We ran r²SCAN on CaSO4 in P6222 and found that its strongest infrared line wavenumber is 1102 cm⁻¹, its integrated intensity of the strongest infrared absorption band is 1391 km/mol, its sum of IR intensities is 3536 km/mol and its highest LO frequency of the IR-active modes is 1231 cm⁻¹.
We ran r²SCAN on hexagonal Na2O2 in #189 (T = 300 K) and found that its wavenumber below which modes carry 50% of the heat in a polycrystal with 100 nm grains is 115 cm⁻¹ and its wavenumber below which modes carry 90% of the heat in a polycrystal with 100 nm grains is 259 cm⁻¹.